Calculated properties

compound & system & theory & remark & result \\
\hline
non-crystalline In–Ga–Zn oxide with [In]:[Ga]:[Zn] = 1:1:2 & O atom (bonded to 3 In and 1 Zn; 3.07 Å from the defect) at interstitial H (charge -1; as H on metal; nearest metals Zn at 1.7 Å, Ga at 1.7 Å, Zn at 2.6 Å, Ga at 3.2 Å and In at 3.3 Å) & DFT-r2SCAN & not checked against measurements; a learned potential made the glass; usually not the lowest form at this charge; includes a lasting rearrangement of the glass; without the cell's charged background, about 0.2 eV higher per unit of positive charge; with the core hole its sign may differ & O 1s binding energy shift in the initial-state approximation, relative to the O mean in the pristine film -0.05 eV; O 1s BE shift (initial state only, same atom, defective minus pristine) 0.19 eV \\
amorphous Ga-Zn-O with Ga:Zn = 2:1 & O atom (bonded to 2 Ga and 1 Zn; 3.90 Å from the defect) at interstitial H (charge -1; as a hydroxyl; nearest metals Ga at 2.4 Å, Zn at 2.6 Å, Zn at 2.7 Å, Zn at 3.1 Å and Ga at 3.2 Å) & DFT-r2SCAN & not checked against measurements; a learned potential made the glass; metals trap two of the electrons; without the cell's charged background, about 0.2 eV higher per unit of positive charge; with the core hole its sign may differ & O 1s binding energy shift in the initial-state approximation, relative to the O mean in the pristine film 0.26 eV; O 1s BE shift (initial state only, same atom, defective minus pristine) 0.09 eV \\
AlN(0001), with NH2 on three in four of the top Al atoms and NH3 on the rest, then modified (NH2 replaced by F: 1.0 per nm²) & recoil ejection of AlF from the surface, COM kick to AlF along the outward normal, 3 Al-N bonds to slab, group's Al at depth 2.52 Å from topmost atom, A$_{cell}$ = 1.00 nm², T = 0 K & RPBE on r2SCAN geometries & not checked against measurements & energy required to fully detach neutral AlF without re-optimisation of either fragment 8.30 eV \\
ZnSe (F-43m) with a substitutional lithium concentration of 1.4×10²¹ cm⁻³ (6.25% of the zinc sublattice) & without spin-orbit coupling, periodic arrangement of neutral dopant atoms, undoped bulk r2SCAN cell dimensions & LAK on r2SCAN geometries & the same calculation in HSE06 missed its lab check & theoretical ΔE$_g$ on doping (host-like band edges) 0.128 eV \\